1. Ca₂MgIn₃Zn₄ [#21]: hybrid DFT (HSE06) (remark: doubtful) energy of mixing from CaMg2Zn2 and CaIn2Zn2 in the I4/mmm structure -19.31 meV/atom